Q: What does DLPNO-CCSD(T)/CBS//B3LYP-D4 plus ωB97M-V/SMD solvation give for the aqueous cleavage of the Si-N bond of Si(NH2)2-NH in the ring Si(NH2)2NH(SiH2NH) (a cluster model of silicon nitride) by F⁻ (3 further explicit waters, etchant at 1 mol/L, associative path) (remark: this method missed its lab check; in ωB97M-V/SMD it lies below a neighboring minimum, so is no barrier from that side)?
A: The Gibbs free energy change from the isolated reactants to the third transition state (coupled Si-N cleavage and H transfer) at 25 °C is 24.1 kJ mol⁻¹.

Task: estimate the ωB97M-V/SMD//B3LYP-D4 result for the aqueous reaction Si(OH)3-NH2 + F⁻ (Si–N cleavage, SiN_x cluster model) (2 extra explicit H2O, [etchant] = 1 M, associative pathway) (remark: this method missed its lab check; in ωB97M-V/SMD it lies below a neighboring minimum, so is no barrier from that side).
Answer: ΔG(TS3, H transfer) vs. separated reactants at 25 °C 18.7 kJ mol⁻¹

Q: What does r2SCAN-D4/SMD//B3LYP-D4 give for the attack of H3PO4(aq) that breaks the Si–N bond of Si(OH)F2-NHSiH3 (a cluster representing silicon nitride) (3 extra explicit H2O, [etchant] = 1 M, associative pathway) (remark: this method missed its lab check; no saddle was found, so a constrained structure stands in for it)?
A: The relative Gibbs energy of TS3 (Si-N scission, 25 °C, separated reactants = 0) is 7.3 kJ mol⁻¹.

Task: estimate the r2SCAN-D4/SMD//B3LYP-D4 result for the splitting of the silicon model compound SiH2(OH)-Si(OH)3 at the Si-Si bond by HF in water (3 extra explicit H2O, [etchant] = 1 M, associative pathway) (remark: this method missed its lab check; in ωB97M-V/SMD it lies below a neighboring minimum, so is no barrier from that side).
Answer: free energy at 25 °C of the third activated complex (3 hydrogen transfers) with the separated reactants taken as zero 59.9 kJ mol⁻¹

Task: estimate the PBE0-D3(BJ)/SMD//B3LYP-D4 result for the aqueous cleavage of the Si-O bond of Si(OH)-O at a corner of the prism Si6O9, on the edge between its two triangles, whose other corners bear H (a cluster model of SiO2) by acid hydrolysis with H3O⁺ (3 extra explicit H2O, [etchant] = 1 M, associative pathway) (remark: this method missed its lab check; in ωB97M-V/SMD it lies below a neighboring minimum, so is no barrier from that side; probably too high, as the hydronium must stay beside the bond).
Answer: Gibbs free energy change from the isolated reactants to the third transition state (coupled Si-O cleavage and H transfer) at 25 °C 99.6 kJ mol⁻¹

Task: estimate the LC-ωPBE-D3(BJ)/SMD//B3LYP-D4 result for the aqueous cleavage of the Si-O bond of Si(OSi(OH)3)(OH)2-OSi(OH)3 (a cluster model of SiO2) by water (associative pathway in pure water, 3 extra explicit H2O) (remark: this method missed its lab check; in ωB97M-V/SMD it lies below a neighboring minimum, so is no barrier from that side; a structure keeps a stray imaginary mode).
Answer: relative Gibbs energy of TS3 (Si-O scission, 25 °C, separated reactants = 0) 69.4 kJ mol⁻¹

Q: What does ωB97M-V/SMD//B3LYP-D4 give for the Si–N bond-breaking reaction between H2F3⁻ and a cluster mimicking silicon nitride (Si(NHSiH3)2F-NHSiH3) under aqueous conditions (3 extra explicit H2O, [etchant] = 1 M, associative pathway) (remark: this method missed its lab check)?
A: The relative Gibbs energy of TS3 (Si-N scission, 25 °C, separated reactants = 0) is 6.5 kJ mol⁻¹ and the Gibbs free energy of the product complex relative to the separated reactants at 25 °C is -62.1 kJ mol⁻¹.

Task: estimate the ωB97M-V/SMD//B3LYP-D4 result for Si–O bond cleavage in SiF3-OSi(OH)3 (a cluster model of SiO2) by H2F3⁻ in aqueous solution (3 extra explicit H2O, [etchant] = 1 M, associative pathway) (remark: this method missed its lab check; in ωB97M-V/SMD it lies below a neighboring minimum, so is no barrier from that side).
Answer: ΔG(TS3, H transfer) vs. separated reactants at 25 °C -30.3 kJ mol⁻¹